DFT results

Q: What does r2SCAN give for La2Ni4CuGa3 (P-4m2)?
A: The interband part of Im ε(ω) at a photon energy of 0.5 eV is 82, the interband part of Im ε(ω) at a photon energy of 0.75 eV is 47, the interband part of Im ε(ω) at a photon energy of 1 eV is 32, the interband part of Im ε(ω) at a photon energy of 1.25 eV is 22, the interband part of Im ε(ω) at a photon energy of 1.5 eV is 22 and the interband part of Im ε(ω) at a photon energy of 2 eV is 18.

Q: What does r2SCAN give for Sc2Pd9Te (P4/mmm, No. 123)?
A: The interband part of Im ε(ω) at a photon energy of 0.5 eV is 59, the interband part of Im ε(ω) at a photon energy of 0.75 eV is 47, the interband part of Im ε(ω) at a photon energy of 1 eV is 29, the interband part of Im ε(ω) at a photon energy of 1.25 eV is 23, the interband part of Im ε(ω) at a photon energy of 1.5 eV is 21 and the interband part of Im ε(ω) at a photon energy of 2 eV is 28.

Q: What does r2SCAN give for Y2Al (Cmcm, No. 63)?
A: The interband part of Im ε(ω) at a photon energy of 3 eV is 14 and the interband part of Im ε(ω) at a photon energy of 5 eV is 4.7.

Task: estimate the r2SCAN result for Mg2PdZn (Cmcm).
Answer: interband part of Im ε(ω) at a photon energy of 0.5 eV 79, interband part of Im ε(ω) at a photon energy of 0.75 eV 41, interband part of Im ε(ω) at a photon energy of 1 eV 28, interband part of Im ε(ω) at a photon energy of 1.25 eV 26, interband part of Im ε(ω) at a photon energy of 1.5 eV 27 and interband part of Im ε(ω) at a photon energy of 2 eV 14

Task: estimate the r2SCAN+rVV10 result for Ba2NiBi5 (I4mm, No. 107).
Answer: interband part of Im ε(ω) at a photon energy of 0.5 eV 59, interband part of Im ε(ω) at a photon energy of 0.75 eV 41, interband part of Im ε(ω) at a photon energy of 1 eV 51, interband part of Im ε(ω) at a photon energy of 1.25 eV 31, interband part of Im ε(ω) at a photon energy of 1.5 eV 22 and interband part of Im ε(ω) at a photon energy of 2 eV 14

Task: estimate the r2SCAN result for V5MoFe4 (P4/mmm, No. 123).
Answer: interband part of Im ε(ω) at a photon energy of 3 eV 23 and interband part of Im ε(ω) at a photon energy of 5 eV 10

Q: What does r2SCAN give for Ca3MgAg4 (P4/mmm, No. 123)?
A: The interband part of Im ε(ω) at a photon energy of 3 eV is 2.2 and the interband part of Im ε(ω) at a photon energy of 5 eV is 3.1.

Q: What does r2SCAN give for Nb2FeIn (P4/mmm, No. 123)?
A: The interband part of Im ε(ω) at a photon energy of 0.5 eV is 61, the interband part of Im ε(ω) at a photon energy of 0.75 eV is 48, the interband part of Im ε(ω) at a photon energy of 1 eV is 42, the interband part of Im ε(ω) at a photon energy of 1.25 eV is 35, the interband part of Im ε(ω) at a photon energy of 1.5 eV is 31 and the interband part of Im ε(ω) at a photon energy of 2 eV is 27.